Calculated properties

Within DFT-r2SCAN, an Ir$_{2}$Si(110) slab [P4/nmm, tetragonal] (remark: perhaps lowered by a distortion) is found to have a surface energy of 1.5 J/m2.

B$_{2}$SO$_{6}$ [I4/m, tetragonal] was studied in r²SCAN+rVV10, where its density equals 2.48 g/cm³ and its cohesive energy equals 5.59 eV/atom.

Within DFT-r2SCAN, ThPt$_{5}$Si [P4/mmm, tetragonal] is found to have a shear modulus of 48 GPa and a Young's modulus of 133 GPa.

a Na$_{3}$BaMo$_{4}$O$_{12}$(321) slab [Im$\bar{3}$, cubic] was studied in DFT-r2SCAN, where its surface energy equals 1.4 J/m2.

Within DFT-r2SCAN, Ag$_{21}$Hg$_{3}$Si$_{7}$BO$_{32}$ [R3, rhombohedral] is found to have a density of 7.08 g/cm³, a cohesive energy of 4.17 eV/atom and a states at Fermi level of 0.32 per eV per atom.

LiGeSi2As3 [Pnma] was studied in DFT-HSE06, where its calculated band gap equals 1.6 eV.

NaSr$_{2}$(SO$_{4}$)(SeO$_{4}$)(OH) [P3$_{1}$21, trigonal] was studied in DFT-r2SCAN, where its bulk modulus equals 56 GPa.

Within DFT-r2SCAN, HfFeSi [Pnma, orthorhombic] is found to have an energy of formation of -0.7 eV/atom.

potassium osmate [I4/mmm, tetragonal] (spin-paired calculation) was studied in DFT-r2SCAN, where its volume equals 14 Å³/atom.

When InPO4 (Cmcm) is measured, the density is 4.9 g/cm³ (orthorhombic, 298 K). CrVO4-type InPO4 [Cmcm] was studied in r²SCAN+rVV10, where its density equals 4.85 g/cm³, its energy above competing phases equals -70 meV/atom and its cohesive energy equals 5.21 eV/atom.

Na$_{4}$Ag$_{2}$MnCl$_{8}$ [I4/mmm, tetragonal] (gap: HSE06, wavelength: 589, thickness: 500) was studied in r²SCAN+rVV10 with independent particles and HSE06's gap, at long wavelengths, where its long-wave refractive index by independent particles equals 1.75 and its long-wave birefringence by independent particles equals 0.004.

Within DFT-PBEsol, TaNi$_{12}$Si$_{3}$ [Im$\bar{3}$m, cubic] is found to have a net moment of 0.0 μB/atom.

Within DFT-r2SCAN, Li3Ta8Ir8Al3Sn3Ge2 [R3m] is found to have a shear modulus of 93 GPa and a Young's modulus of 241 GPa.

Within DFT-r2SCAN, a Ti$_{2}$Mo$_{2}$Tc$_{2}$Al(11$\bar{2}$0) slab [R$\bar{3}$m, rhombohedral] is found to have a surface energy of 2.5 J/m2.

a B2 RhIn(110) slab was studied in learned potential, on a structure that it relaxed and DFT didn't, where its adsorption energy of CO by a learned potential, on a structure that it relaxed and DFT didn't equals -1.57 eV.

Sc$_{2}$Ni$_{2}$SnTe [I$\bar{4}$2d, tetragonal] was studied in r²SCAN+rVV10, where its bulk modulus equals 109 GPa.

AgNb$_{2}$O$_{6}$ [Pbcn, orthorhombic] was studied in DFT-HSE06, where its calculated least direct gap equals 2.18 eV.

Cs$_{3}$Ba(PO$_{4}$)Te [Pmc2$_{1}$, orthorhombic] was studied in DFT-HSE06, where its net moment equals 0.0 μB/atom.

Experimentally, BiPtTe (pyrite type) has a band gap of 0 eV (a metal, no gap). Within r²SCAN+D4, BiPtTe [P3m1, trigonal] is found to have a calculated band gap of 0.0 eV.

Within r²SCAN+rVV10, YBiAsI$_{3}$ [P3, trigonal] is found to have a shear modulus of 6 GPa and a Young's modulus of 15 GPa.

CsZr3N4 [R-3m] was studied in DFT-r2SCAN, where its bulk modulus equals 149 GPa.

Within DFT-r2SCAN, a weberite-type La$_{3}$TaO$_{7}$(101) slab (remark: may be polar) is found to have a surface energy of 1.1 J/m2.

Within DFT-r2SCAN, the (211) surface of TiNb15Co16Ge12Si4 [I-43m] (no spin) is found to have a surface energy of 2.7 J/m2.

a Pd$_{7}$B$_{4}$(111) slab [C2/c, monoclinic] was studied in DFT-r2SCAN, where its work function equals 4.8 eV.